Calculated properties

Q: What does r²SCAN+rVV10 give for the reaction C(CH3)3* → H* + CH2C(CH3)2(g) (β-hydride elimination; the group's β H atom goes to a surface P atom that is bonded to its site) at the two atoms of one dimer (In-C(CH3)3 and bare P) on otherwise clean InP(001)-2×4 with mixed dimers (2.77 nm² cell)?
A: The d(H-P) of the new bond, product is 1.42 Å.